DFT results

Within r2SCAN meta-GGA, RbCuThSe3 in Cmcm is found to have a ΔE_f of -1.56 eV atom⁻¹.
Li₂MgTiO₄ in P4/nmm (metal: Li) was studied in r2SCAN meta-GGA, where its lower limit of the electrochemical stability window vs. Li equals 0.31 V, its specific capacity for the first step of reduction by lithium equals 71 mAh/g, its oxidation potential vs. Li metal equals 3.48 V and its gravimetric capacity from lithium released in the initial oxidation step equals 357 mAh/g.
Within a fit to the RPA's screening (on r2SCAN's bands), ZnIn₂Se₄ in I4̄ is found to have a screening parameter μ of 1.19 Å⁻¹.
Na₂PdO₂ in C2/m (ISPIN = 1) was studied in r2SCAN+rVV10, where its volume equals 13.0 Å^3/atom.
Within r2SCAN meta-GGA, CsIrSn₄ in I4/mcm is found to have a volume of 32.2 Å^3/atom.
KLa₂Cu₂As₃ in P6₃/mmc was studied in r2SCAN meta-GGA, where its calculated density equals 5.55 g cm⁻³ and its cohesion energy equals 4.16 eV atom⁻¹.
ZrAu₂Zn in Fm3̄m was studied in GGA-PBE, where its calculated density equals 12.57 g cm⁻³, its energy relative to the most stable decomposition products equals -15 meV/atom, its cohesion energy equals 3.84 eV atom⁻¹ and its DOS at the Fermi level equals 0.41 per eV per atom.
MnFeCo₄Si₂ in P4/mmm was studied in GGA-PBE, where its calculated energy gap equals 0.00 eV.